RuFrF₆ (R3̄m), neutral Cuᵢ, 24-atom supercell / DFT-HSE06 / theoretical width of the largest electronic gap close to E_F: 1.735 eV / theoretical HOMO-LUMO energy gap ΔE_HL: 1.735 eV / total spin moment per cell: 8 μ_B / largest atomic spin magnetic moment: 1.897 μ_B
InCuAg₄ (P3m1), neutral V_{In}, relative to the pure elements, supercell of 24 atoms / DFT (LDA) (remark: doubtful: it includes the strain energy of another functional's geometry) / E_form: 0.2 eV
Ru₂Sc₃Mg (P4/mmm), Pt_{Ru}, 1 out of 8 / DFT-r2SCAN / lattice constant a: 3.237 angstrom / length of lattice vector c: 10.86 angstrom / avg. dopant–NN distance (8 neighbors): 2.804 angstrom / ΔV/V (per-atom volumes): 0.419 %
VInSe₂ (P6̄m2), Zn_{In}, 1 out of 9 / DFT-HSE06 / substitutional energy: 0.5 eV
CoO₈Cl₂ (R3̄), isolated sheet, 1 monolayer / r2SCAN+rVV10 / theoretical E_gap: 1.9 eV
ordered Hf₀.₂₅Zr₀.₂₅Ti₀.₅N (R3̄m) / DFT-PBEsol / density of states within about 0.4 eV of the Fermi energy: 0.381 states/eV per atom
W7Mo (Im-3m), neutral Mo vacancy, 32-atom cell / DFT-r2SCAN / average outward displacement of the defect's nearest neighbors: -0.023 angstrom / maximum displacement of a host atom from its unrelaxed position: 0.028 angstrom
Pd₃MnCa₂As₄ (P4̄m2), Cd_{Ca}, 1 out of 8 / DFT-r2SCAN / lattice constant a: 4.171 angstrom / length of lattice vector c: 10.95 angstrom / avg. dopant–NN distance (16 neighbors): 3.294 angstrom / ΔV/V (per-atom volumes): -0.718 %
ReMnK₂F₁₂ (R3̄m) / DFT-r2SCAN (remark: doubtful) / excess enthalpy over a mechanical mixture of R3̄m KReF₆ and R3̄m KMnF₆: -92.52 meV/atom
PtRh₂V₃ (P4/mmm), (110) surface plane, 5.7 Å thick layer / DFT-PBEsol / density of states within about 0.2 eV of the Fermi energy: 1.223 states/eV per atom
BiNiLa (F4̄3m) / PET-OMat-S (machine-learned potential) / lowest optical-branch frequency at the BZ center (negative for an imaginary mode): 114.9 cm-1
Nb₂Te₃ (C2/m), (100) surface plane, 18.6 Å thick layer / optB88-vdW / work function Φ: 4.7 eV
La₅CS₄ (I4/m), (110) surface plane, 6.4 Å thick layer / r2SCAN+SOC (remark: doubtful: it includes the strain energy of another functional's geometry) / surface energy γ: 0.9 J/m2
Ni₅Pd₂Co (Immm), (001) surface plane, 22.5 Å thick layer / DFT-PBEsol / net magnetization: 0.7 Bohr magnetons per atom
InCuNi₄ (F4̄3m), Zn_{Ni}, 1 out of 16 / rSCAN (remark: not the ground state; doubtful: it includes the strain energy of another functional's geometry) / substitutional energy: -0.2 eV
ordered In₀.₅Ga₀.₅P₀.₇₅As₀.₂₅, thin film exposing the (112̄0) face, film thickness ~10 Å, plane indexed on the ordered lattice / DFT-r2SCAN / electron affinity (EA): 3.7 eV
La2Pd3AuP4 (C222), Se substituting for P (site 2 of 3), 1 in 12 / DFT-r2SCAN / substitutional energy: 0.4 eV
ZrCo₂Ge₂ (Fmmm) / DFT-HSE06 / density of states within about 0.4 eV of the Fermi energy: 0.337 states/eV per atom / G_Hill: 102.3 GPa / VRH Young's modulus: 258.6 GPa / single-crystal elastic constant C11: 298.2 GPa / single-crystal elastic constant C12: 125.1 GPa / single-crystal elastic constant C13: 120.5 GPa
Cd₆Fe (Cmcm) / DFT-r2SCAN / net magnetization: 0.4 Bohr magnetons per atom
In₄Ag₃Ba (P4/mmm) / DFT (LDA) / density of states within about 0.4 eV of the Fermi energy: 0.432 states/eV per atom
ordered HfSe₀.₅Te₁.₅ (P3̄m1), neutral Hfᵢ, relative to the pure elements, supercell of 36 atoms / r2SCAN+SOC (remark: doubtful: it includes the strain energy of another functional's geometry) / E_form: 0.0 eV
TiHf₂Te₉ (P1̄) / rVV10 / density of states within about 0.4 eV of the Fermi energy: 0.375 states/eV per atom / excess enthalpy over a mechanical mixture of P21/m HfTe₃ and P21/m TiTe₃: 4.066 meV/atom
L10 IrNb, Lu_{Nb}, Lu doping level: 6.25% / v2-sregTM / density of states within about 0.4 eV of the Fermi energy: 0.827 states/eV per atom
BiLuO₄ (P2/c), (001) surface plane, 5.4 Å thick layer / DFT-PBEsol / ionization potential: 7.2 eV
AlNiIrY₂ (Imm2), (100) surface plane, 4.1 Å thick layer / vdW-DF2 (remark: doubtful: it includes the strain energy of another functional's geometry) / surface energy γ: 1.1 J/m2
In2MnMoO6 (R3) / DFT-PBEsol / net magnetization: 0.7 Bohr magnetons per atom
brannerite-type Ti₂ThO₆ / DFT-PBEsol / static ε_r: 31
Hf3TiIn (Cmcm), Ta substituting for Hf (site 2 of 3), 3.33% Ta / TM / density of states within about 0.4 eV of the Fermi energy: 0.990 states/eV per atom
Co₃W (Pmmn), (100) surface plane, 6.1 Å thick layer / MACE-MPA-0 (machine-learned potential) / surface energy γ: 2.6 J/m2
Hf4In2BN (P-3m1), (10-10) surface, 11.5 Å film / HISS / density of states within about 0.2 eV of the Fermi energy: 0.430 states/eV per atom
NbRbOBr₄ (C2), Ba_{Rb}, 1 out of 4 / HSE06+D3(BJ) / substitutional energy: -2.1 eV
Ba₂PoMnO₆ (Fm3̄m), (110) surface plane, 8.7 Å thick layer / DFT-r2SCAN (remark: not the ground state) / largest atomic spin magnetic moment: 3.553 μ_B